Calculated properties

Compound  Symmetry  System  Functional  Cell volume per atom [Å³/atom]
BeCd3S2Se2  R3m, rhombohedral  -  PET-OMAD-S (machine-learned potential)  24
BiCsNa2  Pmmn, orthorhombic  -  DFT-HSE06  41
BeZnSn2As4  I-4  -  PET-OMat-S+D3(BJ) (machine-learned potential)  23
Pb5Si3  Amm2, orthorhombic  -  DFT-PBEsol  32
Hg3SSeTe  Imm2, orthorhombic  -  DFT-PBEsol  29
AlCu4ScTiZn  P4/mmm, tetragonal  -  DFT-r2SCAN  14
GaSiTa2  R3m, rhombohedral  -  DFT-PBEsol  17
Au3CdMg2Zn2  Immm, orthorhombic  -  DFT-HSE06  18
Pb4PtS4Se  R-3m, rhombohedral  -  OFR2  24
MgNiSc2  P4/mmm, tetragonal  -  DFT-r2SCAN  19
HfTiS2Se2  P-3m1  -  r2SCAN+rVV10  22
AuLiPt4Zn6  I4/mmm, tetragonal  -  MACE-MPA-0 (machine-learned potential)  15
BrClGe  C2/m, monoclinic  at 1 GPa  DFT (LDA)  25
AsNbP  P-1, triclinic  -  LC-ωPBE  16
LuBrI2  P21/m  +1.5% biaxial strain in the (010) plane  r2SCAN+D3(BJ)  38
CuGaIrPd  F-43m, cubic  at 5 GPa  optB88-vdW  14
Hf3NbC4  Pmmm  -  DFT (LDA)  12
C4NbSi2W  P3m1, trigonal  -  SG4  12
Rh5PtAu2Zn4  I4/mmm  -  SOGGA  14
α-AsRh2  -  -  r2SCAN+SOC  15
Al2AsGaP2  P3m1, trigonal  -1% uniaxial strain along [11-20]  DFT-r2SCAN  21
Li2O4Rb2Sn  C2/m, monoclinic  -  optB88-vdW  14
AlGa4In2P7  Imm2, orthorhombic  +1% uniaxial strain along [100]  PET-MAD-S 1.6 (machine-learned potential)  22
Al2SbAs  P4/mmm  +1.2% uniaxial strain along [110]  TM  21